DFT results

## Si, C–F complex (C(i)–F(i)), charge 0, spin 1/2, about Cs symmetry, nucleus: C with 3 Si at 1.79 to 1.87 Å, part of the defect and with the most spin
r2SCAN on HSE06 geometries results
remark: sensitive to the k-mesh
net spin on the atom (in its Voronoi cell): 0.567 electrons

## β-Si3N4, C in an interstitial position, charge 0, spin 1, about Cs symmetry, nucleus: Si with 3 N at 1.72 to 1.73 Å and 1 C at 1.86 Å, 2.55 Å from the atom with the most spin, mean of 2 alike
r2SCAN on HSE06 geometries results
net spin on the atom (in its Voronoi cell): 0.060 electrons

## monoclinic HfO2, C–N complex (C(O)–N(O)), charge 0, spin 1/2, on the O site with 4 Hf at a mean 2.20 Å and the O site with 3 Hf at a mean 2.08 Å, about C1 symmetry, nucleus: Hf with 6 O at 2.02 to 2.36 Å and 1 C at 2.31 Å, 2.31 Å from the atom with the most spin
DD-PBE0 on HSE06 geometries results
remark: this charge is never the stable one
net spin on the atom (in its Voronoi cell): 0.035 electrons

## 4H-SiC, B-for-C substitution, 4H polytype, charge +1, spin 1, on the quasi-cubic site of C, about Cs symmetry, nucleus: Si with 4 C at 1.88 to 1.90 Å, 4.77 Å from the atom with the most spin, mean of 2 alike
DD-PBE0 on HSE06 geometries results
remark: the ground state is unsure
net spin on the atom (in its Voronoi cell): 0.013 electrons